Simulation summary

With harmonic transition-state theory on rev-vdW-DF2, we obtain for the reaction Ir(CH2CH)(C2H4)(acac)* → Ir(C2H4)(acac)* + CH2CH* on Ir(100) (acac: acetylacetonate) (remark: this method missed its lab check on barriers) a log10 of the forward rate constant in s⁻¹ (200 °C) of 5.1, a log10 of the forward rate constant in s⁻¹ (300 °C) of 6.6, a log10 of the forward rate constant in s⁻¹ (400 °C) of 7.7 and a log10 of the backward rate constant in s⁻¹ (300 °C, per site at unit coverages) of 2.1. Calculations on the recoil ejection of SiF(NH2) from the surface of reconstructed amorphous Si₃N₄ with NH₂ and NH, plus 3.4 HF per nm² (kick along the outward normal to the group SiF(NH2) as a whole, which has 2 Si-N bonds to the surface and whose Si lies 2.02 Å below the highest atom, 1.16 nm² cell at 0 K) with r²SCAN molecular dynamics (remark: not checked against measurements; a learned potential made the glass; the threshold for a recoil of one of its atoms alone could be quite different) yield a threshold recoil energy of 14.2 eV and a ratio of the threshold recoil energy to the frozen-atom removal energy of 1.66. With GGA-PBEsol, we obtain for indium arsenide [F4̄3m] (in uniaxial strain normal to (110), lateral lattice held) a true tensile stress (at 1.2% tensile strain) of 1.11 GPa, a true tensile stress (at 3% tensile strain) of 2.71 GPa, a true tensile stress (at 6% tensile strain) of 5.02 GPa, a true tensile stress (at 9% tensile strain) of 6.92 GPa, a true tensile stress (at 12% tensile strain) of 8.41 GPa and a true tensile stress (at 15% tensile strain) of 9.55 GPa. Calculations on cleavage on the (10-10) plane of Os [P63/mmc] (cut between atomic planes 1.58 Å apart) with r²SCAN (remark: r2SCAN probably overstates the clean faces' magnetism) yield a traction (at a rigid opening of 1.05 Å) of 40.9 GPa, a traction (at a rigid opening of 1.4 Å) of 27.4 GPa, a traction (at a rigid opening of 1.9 Å) of 12.9 GPa, a traction (at a rigid opening of 2.6 Å) of 4.40 GPa and a traction (at a rigid opening of 3.6 Å) of 1.06 GPa. With RPBE, we obtain for GB diffusion of Pd in the Σ5 (210)[001] symmetric tilt GB of fcc Cu (remark: the same calculation in r2SCAN missed its lab check) an activation energy including any defect formation (along [001]) of 0.96 eV, an activation energy including any defect formation (along [1-20]) of 1.02 eV, an activation energy in the easiest direction minus the bulk's of -0.86 eV and an activation energy in the easiest direction minus the bulk's, plus the segregation energy of -1.11 eV. With r²SCAN, we obtain for germanium [P6₃/mmc] (hexagonal-diamond structure, in tension along [10-10], other stresses relaxed) a Young's modulus (at small strain) of 140 GPa. With r²SCAN, we obtain for the Znᵢ defect in dimolybdenum carbide [Pbcn] a Bader charge of Zn of -0.19 e, a magnetic moment of Zn of 0 μB, a relaxation volume of 13.8 Å³, a shortest Zn-C distance of 2.34 Å and a shortest Zn-Mo distance of 2.36 Å. Calculations on the reaction SiH2I2* → SiH2I* + I* on Si-terminated MnP-type RhSi(011) (axes b < a < c) precovered with 8.8 Cl per nm² (1.58 nm² cell) with harmonic transition-state theory on rev-vdW-DF2 (remark: this method missed its lab check on clean surfaces' barriers; a lower path may have been missed; any barrier to entering the layer is left out) yield a log10 of the reaction probability per collision from the gas (300 °C, if the layer doesn't block it) of -7.1. Calculations on an additional N atom in a-W₂C (mean over cells, without zero-point energy) with r²SCAN (remark: not checked against measurements; the chain of hops may not join up in DFT; for H in metallic glasses such barriers are mostly above the measured ones; a learned potential made the glass) yield an activation energy of permeation (per atom, from N2 gas) of 1.52 eV. With one-shot HSE06 on r²SCAN+rVV10 orbitals and geometries, we obtain for an unsupported (001) nanosheet comprising 4 cationic layers of orthorhombic Pca21-Hf₀.₅Zr₀.₅O₂ (polar axis c, Hf and Zr in alternate planes, 1×2 cell, with 1 × (O²⁻ added on the positive face and O²⁻ taken off on the negative face) per 53 Å² cell) (remark: not checked against measurements; it may have no barrier to the lower form; only metastable; the k-mesh can miss a band edge) an electron affinity (from the bulk band edge, polarization's positive face) of 2.61 eV. Calculations on the F_O–P_Si complex in zircon-type hafnium silicate (charge -1, spin 1/2, about C1 symmetry, nucleus: Hf with 8 O at 2.04 to 2.29 Å, 3.46 Å from the atom with the most spin) with PBEsol on HSE06 geometries (remark: this charge is never the stable one) yield a net spin on the atom (in its Voronoi cell) of 0.007 electrons. Calculations on an O atom (bonded to 2 Ga and 1 Zn at 1.81 to 1.92 Å) in amorphous ternary oxide containing gallium and zinc in a mole ratio of 5 to 1 (defect-free, quenched sample 7) with LAK on r²SCAN geometries (remark: such values missed their lab check; a learned potential made the glass) yield a quadrupole coupling C_Q of ¹⁷O of 6.44 MHz. Calculations on the V_Sc defect in cubic scandium oxide (on the Sc site with 6 O neighbours at a mean 2.12 Å, net spin 0 μB at charge -1 and 1 μB at charge -2, in a metastable form at charge -2) with DD-r²SCAN (remark: one charge is never the lowest (negative U); a lower electronic state was found; the carrier changes its orbital on the way; one vibration describes it poorly; such barriers missed their lab check, and real ones can be far lower) yield a Marcus capture barrier (electron capture at charge -1) of 0.06 eV, a classical capture barrier from the configuration-coordinate curves (hole capture at charge -2) of 0.23 eV and a Marcus capture barrier (hole capture at charge -2) of 0.12 eV. With ωB97X-D3(BJ), we obtain for the pre-reaction complex of the gas-phase protolysis HfI₄ + CH₃CH₂OH → Hf(CH₃CH₂O)I₃ + HI (singlet) an entropy at 298 K and 1 bar relative to the separated reactants of -145.0 J/(mol K) and a total Hirshfeld charge on the first reactant's atoms of -0.22 e. Calculations on the reaction MoO2I2* → MoOI2* + O* on Mo(110) precovered with 10.7 CO per nm² (1.12 nm² cell) with RPBE//rev-vdW-DF2 (remark: the layer rearranges into a higher form than its reference, and a lower one may exist; the saddle has no imaginary mode on a rigid slab; the reactant is unbound in this method, so this means little) yield an activation barrier from the adsorbed reactant of 0.73 eV. With HSE, we obtain for the Sr_Hf–W_Hf complex in monoclinic hafnium oxide (charge +1, spin 1/2, about C1 symmetry, nucleus: Hf with 7 O at 2.02 to 2.24 Å, 3.08 Å from the atom with the most spin) (remark: this charge is never the stable one; the isotropic part lacks core polarization) a principal ¹⁷⁷Hf hyperfine value (smallest in size) of -7.12 MHz, a principal ¹⁷⁷Hf hyperfine value (middle in size) of -7.25 MHz and a principal ¹⁷⁷Hf hyperfine value (largest in size) of -8.30 MHz.